{"formula": "Al8Cu2Pt2CaSr3", "sg": "Cm, No. 8", "xc": "PET-OMat-S (machine-learned potential)", "formation energy [eV/atom]": -0.56}
{"formula": "GaZnSr", "sg": "Imm2, No. 44", "case": "(100) face, d_slab = 6.9 Å", "xc": "PBEsol", "surface energy [J/m2]": 0.91}